Crystal  Space group  Theory  Remark  Calculated band gap Eg [eV]
Bi3CuNd5  No. 193  r2SCAN+rVV10  4f levels left out  0.00
HfY2S5  No. 63  HSE06  -  2.72
Rb2TbNpO6  Fm-3m  HSE06  4f levels left out  3.07
GaBaPO  No. 156  r2SCAN  -  1.98
ReNa2Br6  No. 148  r2SCAN+rVV10  -  1.78
RhRb2Cl2F4  No. 139  HSE06  -  1.98
NbLi3O4  No. 13  GW (G0W0@r2SCAN)  -  6.26
Sn2NaCsBr6  No. 146  HSE06  -  2.32
Ba2CoTiO6  C2/m  HSE06  -  2.03
Al2GeS  No. 122  HSE06  -  1.77
FeTaAs  No. 216  HSE06  -  1.69
PtSe2Cl2  No. 12  r2SCAN+rVV10  -  1.12
Sr3Cu2P4  C2/m  HSE06  -  0.00
PdNaF6  No. 148  HSE06  -  1.13
Tc2CaCs3O8  No. 164  HSE06  -  0.00
Ru6Ta5Sc  No. 65  r2SCAN  -  0.00
Heusler SnTiRu2  -  HSE06  -  0.67
GdSbSe  No. 129  HSE06  -  0.00
ScTi2Fe3  P4/mmm  r2SCAN  -  0.00
ZrCoKS3  No. 11  HSE06  -  1.04
PbSO4  No. 62  r2SCAN  -  4.93
TaO5As  No. 85  r2SCAN  -  4.16
IrBa3NaO6  No. 167  HSE06  -  1.46
Pt3NiFe4  No. 12  HSE06  -  0.00